DFT results

CuF₆GeHg (C2) was studied in r²SCAN, where its magnetisation equals 0.042 T and its spin polarisation at Fermi level equals -97 %.
Within r²SCAN, Ca₃PtSi₃ (C2/m) is found to have a shear modulus of 44.2 GPa, a Young's modulus of 110 GPa, a Poisson ratio of 0.24, a density of 4.41 g/cm³, a hydrostatic bulk modulus of 69.4 GPa and a universal anisotropy index of 0.25.
Within r²SCAN, PdPtSnY (F4̄3m) is found to have a permittivity at 633 nm (ε1) of -11 and a permittivity at 633 nm (ε2) of 10.
Within r²SCAN, BaCa₂Zn (P4/mmm) is found to have a resistivity times mean free path along worst axis of 111 ×10⁻¹⁶ Ω m².
Within r2SCAN+U, Cl₆MgNaTi (C2/c) is found to have an electron effective mass of 9.30 electron masses.
InMg₂O₆V (R3) was studied in r²SCAN, where its distance to the next valence band equals 0.00 eV.
N₃W₂ (Cm) was studied in r²SCAN, where its colour CIELAB (L*) equals 71, its colour CIELAB (a*) equals -1, its colour CIELAB (b*) equals 0.00 and its colour CIELAB (C*) equals 1.
Within r2SCAN+rVV10, Ba₂GeLaSe₅ (Cmc2₁) is found to have a shear modulus of 19.8 GPa, a Young's modulus of 50.6 GPa, a Poisson ratio of 0.28, a density of 5.30 g/cm³, a hydrostatic bulk modulus of 35.6 GPa and a universal anisotropy index of 0.97.